With PBEsol+DMFT, we obtain for Sn3NiPt2La3 [P-62m, no. 189] a largest long-lived d-shell local moment in the paramagnetic state of 0.060 μ_B, a maximum instantaneous local moment of a d shell of 0.994 μ_B and a quasiparticle mass renormalization of 1.062.

Calculations on the (100) NbZrSb surface [Pnma, no. 62] (7.3 Å film) with PBEsol+DMFT yield a largest long-lived d-shell local moment in the paramagnetic state of 0.461 μ_B, a maximum instantaneous local moment of a d shell of 1.901 μ_B and a quasiparticle mass renormalization of 1.188.

With PBEsol+DMFT, we obtain for Br substituting for B in AlB2-type TiB2 [P6/mmm] (1 in 16) a largest long-lived d-shell local moment in the paramagnetic state of 0.085 μ_B and a maximum instantaneous local moment of a d shell of 1.580 μ_B.

Calculations on CoNiCu3Al5 [P4mm] with PBEsol+DMFT yield a largest long-lived d-shell local moment in the paramagnetic state of 0.309 μ_B and a maximum instantaneous local moment of a d shell of 1.322 μ_B.